Simulation summary

Crystal & Symmetry & Theory & Computed band gap [eV] \\
\hline
K$_{2}$Mg$_{2}$H$_{3}$F$_{3}$ & R$\bar{3}$m, #166 & HSE06 hybrid DFT & 5.7 \\
Ge$_{6}$HBr$_{5}$ & P3m1, #156 & HSE06 with spin-orbit coupling & 1.1 \\
CsSbO$_{2}$ & C2/c, #15 & HSE06 hybrid DFT & 3.4 \\
CaCrN$_{2}$ & I$\bar{4}$2d, #122 & HSE06 hybrid DFT & 0.3 \\
RbBaCuZrO$_{4}$ & P4/nmm, #129 & HSE06 hybrid DFT & 4.2 \\
KLiSeO$_{3}$ & Cc, #9 & evGW0 & 8.3 \\
RuOsGe2Si & Pbcn & r²SCAN+rVV10 & 0.7 \\
Cs2MgH4 & I4/mmm & DD-RSH-CAM with spin-orbit coupling & 5.3 \\